Sr2NiZn3Ge4 (space group P-4m2); DFT-r2SCAN; electrons per atom (filled shells, Ni 3d) 9.0; band centre from the Fermi level (filled shells, Ni 3d) -1.54 eV; electrons per atom (filled shells, Zn 3d) 9.9; band centre from the Fermi level (filled shells, Zn 3d) -7.71 eV; electrons per atom (filled shells, Ge 4s) 1.7; band centre from the Fermi level (filled shells, Ge 4s) -8.54 eV
Ba3ZnU2O9 (space group P-3m1); r2SCAN+U shifted to the HSE06 gap; refractive index at long wavelengths 2.05; electronic permittivity 4.18; refractive index at 589 nm 2.09; birefringence at long wavelengths 0.015; birefringence at 589 nm 0.016; Abbe number 33
InSbTe3 (space group P2_1/m); r2SCAN+rVV10; interband ε2 (0.5 eV) 4.7; interband ε2 (0.75 eV) 3.9; interband ε2 (1 eV) 9.4; interband ε2 (1.25 eV) 22; interband ε2 (1.5 eV) 18; interband ε2 (2 eV) 19
Ba3ZrAs3 (space group Cmce); r2SCAN+rVV10; formation energy -1.30 eV per atom
K2NiF4-type Ca2GeO4 (space group I4/mmm); GW (G0W0@r2SCAN); calculated least direct gap 6.39 eV; quasiparticle weight at valence top 0.78; quasiparticle weight at conduction bottom 0.84; calculated band gap with spin-orbit coupling 5.86 eV; calculated least direct gap with spin-orbit coupling 6.38 eV
Ba4CaZr5O15 (space group I-42m); DFT-r2SCAN; mean Bader basin volume (Ba) 22.2 Å³; mean Bader basin volume (Ca) 13.5 Å³; mean Bader basin volume (Zr) 9.9 Å³; mean Bader basin volume (O) 14.1 Å³
C24H26Cl2N4O12 (space group P2/c); r2SCAN+rVV10; mean Bader basin volume (C) 8.8 Å³; mean Bader basin volume (H) 3.4 Å³; mean Bader basin volume (O) 17.5 Å³; mean Bader basin volume (N) 14.2 Å³; mean Bader basin volume (Cl) 36.6 Å³
double perovskite Cs2NaLuCl6; r2SCAN+rVV10; band centre from the valence band top (filled shells, Cl 3p) -1.04 eV
Ca2Ni3P4 (space group P-4m2); DFT-r2SCAN; field gradient Vzz (Ca) 0.49 ×10²¹ V/m²; field gradient's asymmetry (Ca) 0.32; quadrupole coupling size (Ca) 0.480 MHz; highest NQR line (Ca) 0.102 MHz
TiRhSi (space group P-62m); DFT-r2SCAN; field gradient Vzz (Ti) 0.46 ×10²¹ V/m²; field gradient's asymmetry (Ti) 0.05; quadrupole coupling size (Ti) 2.76 MHz; highest NQR line (Ti) 0.592 MHz; field gradient Vzz (Rh) -1.33 ×10²¹ V/m²; field gradient's asymmetry (Rh) 0.39
CaSc3Pd8 (space group R3m); DFT-r2SCAN; volume 17.6 Å³ per atom
BaAgInSn2 (space group I4mm); DFT-r2SCAN; calculated band gap 0.00 eV